DFT results

With PBEsol, we obtain for Sc2CuAl3 (P3m1) a density of states within about 0.4 eV of the Fermi level of 0.600 states/eV per atom. Calculations on the lanthanum scandium phosphide LaSc3P4 (Cmmm, No. 65) with BEEF-vdW yield a density of states within about 0.4 eV of the Fermi level of 0.141 states/eV per atom. With LDA (VWN), we obtain for the lithium cobalt silicide LiCo2Si (Fm-3m, No. 225) a density of states within about 0.4 eV of the Fermi level of 0.765 states/eV per atom. With HSEsol, we obtain for AlCo2FeGaHfIr2 (P-4m2, No. 115) (1:1 superlattice) a density of states within about 0.4 eV of the Fermi level of 0.139 states/eV per atom, a spin polarisation near the Fermi level of 94.69 % and a largest spin moment on one atom of 3.400 μB. With LDA, we obtain for Sr2AlInBi4 intermetallic (P4/mmm, No. 123) (1:1 superlattice) (remark: doubtful: the k-mesh, or the interpolation on it, may be too coarse) a density of states within about 0.4 eV of the Fermi level of 0.508 states/eV per atom. Calculations on Sc6HfZr intermetallic (Pm, No. 6) (1:1 superlattice) with TM (remark: doubtful: the average over energy may be far from the value at the Fermi level itself, and can even change the other way) yield a density of states within about 0.4 eV of the Fermi level of 1.500 states/eV per atom. With r2SCAN, we obtain for Ba4GeP (P4/mmm, No. 123) a density of states within about 0.4 eV of the Fermi level of 0.525 states/eV per atom. Calculations on CaPd2GeSi (P4/nmm) with PBEsol yield a density of states within about 0.4 eV of the Fermi level of 0.484 states/eV per atom.